We ran PBE on hexagonal PtTaSi (P-62m, #189) and found that its volumetric mass density is 14.51 g/cm^3, its energy above the convex hull of competing phases is 44 meV per atom, its cohesive energy is 6.74 eV atom⁻¹ and its total density of states (TDOS) at E_F is 0.58 per eV per atom.
We ran PBE on ThCr2Si2-type Ir2CeSi2 and found that its compression modulus is 167 GPa.
We ran r²SCAN on Mn3Fe2B2 (Amm2) (remark: the magnetic order is undecided) and found that its magnetic moment is 0.0 μ_B/atom.
We ran PBEsol on rhombohedral RhTlK2F6 (R3, #146) and found that its atomic volume is 17 Å3/atom.
When hexagonal ZnGdSi (P-6m2, #187) is calculated with PBE, the magnetic moment is 2.4 μ_B/atom.
When rhombohedral Sr2RaTeO6 (R3m, #160) is calculated with r²SCAN, the formation enthalpy is -2.5 eV atom⁻¹.
We ran HSEsol on monoclinic CsGeI2Cl (Cm, #8) and found that its atomic volume is 39 Å3/atom.
Measurements on VOF2 (phase not stated) find a density of 3.396 g/cm³ (293 K, pycnometry). We ran r2SCAN+rVV10 on tetragonal vanadyl difluoride (P4mm, #99) and found that its volumetric mass density is 3.19 g/cm^3 and its cohesive energy is 5.38 eV atom⁻¹.
We ran PBEsol on monoclinic ZrNa2Ge2O7 (C2/c, #15) and found that its atomic volume is 13 Å3/atom.
When tetragonal Co4LaSi4 (I4/m, #87) is calculated with PBE, the compression modulus is 149 GPa.
When cubic RuLa (Pm-3m, #221) is calculated with PBE, the volumetric mass density is 8.82 g/cm^3, the cohesive energy is 5.51 eV atom⁻¹ and the total density of states (TDOS) at E_F is 0.75 per eV per atom.
When GaTaO4 (P21) is calculated with HSE06, the calculated smallest direct band-gap energy E_g,dir is 4.76 eV.
When monoclinic LiKP2O6 (C2, #5) is calculated with G0W0 with the Bethe-Salpeter equation (from r2SCAN) (remark: estimated for the indirect exciton, with the direct one at 8.22 eV), the calculated E_g^opt (G0W0+BSE) is 8.07 eV.
When monoclinic FeMn2O6 (Pc, #7) is calculated with r2SCAN+U, the magnetic moment is 0.4 μ_B/atom.
When Cs2PbHgTe4 (I-42m) is calculated with HSE06, the calculated E_g is 0.6 eV.
We ran PBE on tetragonal TiLa2BaS5 (I4/mcm, #140) and found that its magnetic moment is 0.0 μ_B/atom.